Formula; System; Method; Remark; Thermodynamic threshold energy at 0 K [eV]
the gas-phase ion-pair formation e⁻ + Ru(iPrCp)2 → Ru(iPrCp)⁺ + iPrCp⁻ + e⁻; -; PBE0-D3(BJ)//ωB97X-D3(BJ); not checked against measurements; 9.73
gas-phase dissociative electron attachment e⁻ + MoCpCl(CO)3 → MoCpCl(CO)2⁻ + CO; -; r2SCAN-D4//ωB97X-D3(BJ); not checked against measurements; -0.87
dissociative ionization of gas-phase WCl5(NCO) by electron impact to give WCl4(NCO)⁺ + Cl + 2e⁻; -; r2SCAN-D4//ωB97X-D3(BJ); not checked against measurements; 10.64
the gas-phase ion-pair formation e⁻ + Rh(MeCp)2 → Rh(MeCp)⁺ + MeCp⁻ + e⁻; -; B2GP-PLYP-D3(BJ)//ωB97X-D3(BJ); not checked against measurements; 8.72
the gas-phase dissociative ionization e⁻ + RuOCl → RuCl + O⁺ + 2 e⁻; -; B2GP-PLYP-D3(BJ)//ωB97X-D3(BJ); "not checked against measurements; a ground state's spin is unsure"; 18.52
gas-phase dissociative ionization e⁻ + BH(OEt) → B(OEt)⁺ + H + 2 e⁻; -; r2SCAN-D4//ωB97X-D3(BJ); not checked against measurements; 11.08
gas-phase negative ion formation via e⁻ + HfHF2 → HfHF⁻ + F; -; CCSD(T)//ωB97X-D3(BJ); not checked against measurements; 6.23
electron-impact ion-pair formation from gas-phase RhCl(CO)2 producing RhCl(CO)⁻ and CO⁺; -; CCSD(T)//ωB97X-D3(BJ); not checked against measurements; 13.01
gas-phase dissociative electron attachment e⁻ + n-Si4H10 → SiH3SiH2SiH2 + SiH3⁻; parent molecule: tetrasilane; r2SCAN-D4//ωB97X-D3(BJ); not checked against measurements; 1.67
gas-phase dissociative ionization e⁻ + WCl5(SMe) → WCl4(SMe) + Cl⁺ + 2 e⁻; -; PBE0-D3(BJ)//ωB97X-D3(BJ); not checked against measurements; 14.87
gas-phase dissociative electron attachment e⁻ + ZrCl2(NMe2) → ZrCl(NMe2) + Cl⁻; -; ωB97M-V//ωB97X-D3(BJ); "not checked against measurements; a ground state's spin is unsure"; 1.90
gas-phase dissociative ionization e⁻ + HfMe(NMe2)2 → Hf(NMe2)2⁺ + CH3 + 2 e⁻; -; B2GP-PLYP-D3(BJ)//ωB97X-D3(BJ); not checked against measurements; 8.63